DFT results

## TaMoTe4 [P-3m1]
revPBE results
remark: doubtful
density of states within about 0.4 eV of the Fermi energy: 0.422 states/eV per atom

## Hf3ZrNb2N6 [#156], -1% equibiaxial strain in (0001)
PBE results
density of states within about 0.4 eV of the Fermi energy: 0.334 states/eV per atom
elastic strain energy: 3.685 meV atom⁻¹
avg. in-plane stress (+ = tension): -4.506 GPa

## PbMgCdSn2S5 [#42], I4mm ordered phase, 40% dissimilar pairs
PBEsol results
density of states within about 0.4 eV of the Fermi energy: 0.058 states/eV per atom

## B2 MnPd [#221], +1.5% equibiaxial strain in (001)
PBEsol results
density of states within about 0.4 eV of the Fermi energy: 0.577 states/eV per atom
elastic strain energy: -6.071 meV atom⁻¹
avg. in-plane stress (+ = tension): -2.088 GPa

## W3MoSi8 [P2/m], +2.4% uniaxial strain along [001], other dimensions held
PBEsol results
density of states within about 0.4 eV of the Fermi energy: 0.135 states/eV per atom
elastic strain energy: 11.19 meV atom⁻¹
longitudinal stress in uniaxial tension (+) or compression (−): 10.87 GPa

## Au8In3Bi [#187]
WC results
remark: doubtful
density of states within about 0.4 eV of the Fermi energy: 0.346 states/eV per atom

## MgCr4S8 [#160]
LDA results
density of states within about 0.4 eV of the Fermi energy: 0.430 states/eV per atom
spin polarization P close to the Fermi level: 80.59 %
highest spin moment of any atom: 2.580 μB

## TiPt3Se8 [#12]
rev-vdW-DF2 results
density of states within about 0.4 eV of the Fermi energy: 0.350 states/eV per atom